Rh3Pb2Se2 (R-3m)
functional: r²SCAN
remark: metallic, and in good metals electrons carry most of the heat
Wiedemann–Franz electronic thermal conductivity at room temperature: 8.5 W/(m K)
K/G: 2.08
longitudinal elastic wave velocity (v<sub>l</sub>): 3.75 km s⁻¹
transverse sound velocity: 2.03 km s⁻¹
v<sub>m</sub>: 2.26 km s⁻¹
Debye temp.: 248 K
κ<sub>ph</sub>,min: 0.59 W/(m K)

PSb<sub>2</sub>Zr<sub>6</sub> (P-62m, no. 189)
functional: r²SCAN
bulk elastic modulus: 126 GPa